According to WC, monoclinic NiZrHfS4 (Cm) (+2% equibiaxial strain in (001)) (remark: doubtful: the gap is so narrow that the bands may be crossed or inverted) has a theoretical band gap of 0.14 eV.

At the r2SCAN level, tetragonal ordered Mg0.5Zn0.5Ga3 (P4/mmm) shows a ΔH_f of 0.05 eV atom⁻¹.